Computed values

DFT-r2SCAN run on Ta2Si (ditantalum silicide) (Pnma, no. 62) finished: bulk modulus = 221 GPa